Calculated properties

Calculations on Ho3N4OP in I4/mcm with r2SCAN shifted to the HSE06 gap (remark: 4f levels left out) yield a direct optical absorption onset E_onset at 1 μm⁻¹ of 3.48 eV, a calculated absorption threshold measured from the band-gap energy of 0.75 eV, a direct optical absorption onset E_onset at 10 μm⁻¹ of 4.34 eV, a direct optical absorption coefficient α at λ = 589 nm of 0.00 per μm and a η_max of an ideal 0.5 μm thick solar cell (direct transitions only) of 1.9 %.
Calculations on Be2CsCuF8 in R-3 with r2SCAN shifted to the HSE06 gap yield a direct optical absorption onset E_onset at 1 μm⁻¹ of 3.25 eV, a calculated absorption threshold measured from the band-gap energy of 0.01 eV, a direct optical absorption onset E_onset at 10 μm⁻¹ of 3.27 eV, a direct optical absorption coefficient α at λ = 589 nm of 0.00 per μm and a η_max of an ideal 0.5 μm thick solar cell (direct transitions only) of 2.4 %.
Calculations on NO3PSr2 in Pnma with r2SCAN shifted to the HSE06 gap yield a direct optical absorption onset E_onset at 1 μm⁻¹ of 5.78 eV, a calculated absorption threshold measured from the band-gap energy of 0.53 eV, a direct optical absorption onset E_onset at 10 μm⁻¹ of 6.41 eV, a direct optical absorption coefficient α at λ = 589 nm of 0.00 per μm and a η_max of an ideal 0.5 μm thick solar cell (direct transitions only) of 0.0 %.
Calculations on Cl5KTl2V in Immm with r2SCAN+U+rVV10 shifted to the HSE06 gap yield a direct optical absorption onset E_onset at 1 μm⁻¹ of 3.52 eV, a calculated absorption threshold measured from the band-gap energy of 0.12 eV, a direct optical absorption onset E_onset at 10 μm⁻¹ of 5.52 eV, a direct optical absorption coefficient α at λ = 589 nm of 0.00 per μm and a η_max of an ideal 0.5 μm thick solar cell (direct transitions only) of 1.2 %.
With r2SCAN+rVV10 shifted to the HSE06 gap, we obtain for C16H19CrS2 in P-1 a direct optical absorption onset E_onset at 1 μm⁻¹ of 3.26 eV, a calculated absorption threshold measured from the band-gap energy of 0.07 eV, a direct optical absorption onset E_onset at 10 μm⁻¹ of 3.74 eV, a direct optical absorption coefficient α at λ = 589 nm of 0.00 per μm and a η_max of an ideal 0.5 μm thick solar cell (direct transitions only) of 2.2 %.
With r2SCAN+U shifted to the HSE06 gap, we obtain for CrH3O3 in R-3 a direct optical absorption onset E_onset at 1 μm⁻¹ of 4.61 eV, a calculated absorption threshold measured from the band-gap energy of 0.21 eV, a direct optical absorption onset E_onset at 10 μm⁻¹ of 5.31 eV, a direct optical absorption coefficient α at λ = 589 nm of 0.00 per μm and a η_max of an ideal 0.5 μm thick solar cell (direct transitions only) of 0.0 %.
With r2SCAN+rVV10 shifted to the HSE06 gap, we obtain for C16H20FeLiN in P-1 a direct optical absorption onset E_onset at 1 μm⁻¹ of 4.76 eV, a calculated absorption threshold measured from the band-gap energy of 0.04 eV, a direct optical absorption onset E_onset at 10 μm⁻¹ of 6.18 eV, a direct optical absorption coefficient α at λ = 589 nm of 0.00 per μm and a η_max of an ideal 0.5 μm thick solar cell (direct transitions only) of 0.0 %.
With r2SCAN+U shifted to the HSE06 gap, we obtain for DyFeO6Te in P-31c (remark: 4f levels left out) a direct optical absorption onset E_onset at 1 μm⁻¹ of 3.92 eV, a calculated absorption threshold measured from the band-gap energy of 0.05 eV, a direct optical absorption onset E_onset at 10 μm⁻¹ of 4.60 eV, a direct optical absorption coefficient α at λ = 589 nm of 0.00 per μm and a η_max of an ideal 0.5 μm thick solar cell (direct transitions only) of 0.1 %.